Computed values

| formula | space group | case | functional | remark | specific surface energy [J/m²] |
|---|---|---|---|---|---|
| ZrPtGe(010) | Pnma | d_slab = 7.9 Å | hybrid DFT (HSE06) | doubtful: it includes the strain energy of another functional's geometry | 2.25 |
| Ta₂Mo(110) | I4/mmm | d_slab = 4.5 Å | r2SCAN+SOC | doubtful: it includes the strain energy of another functional's geometry | 2.80 |
| TiSiNbGe₃(100) | C2 | d_slab = 6.4 Å | PET-OMat-S (machine-learned potential) | - | 1.48 |
| NbRu₃Ge₂(101) | P4/mmm | d_slab = 8.6 Å | hybrid DFT (HSE06) | doubtful: it includes the strain energy of another functional's geometry | 2.07 |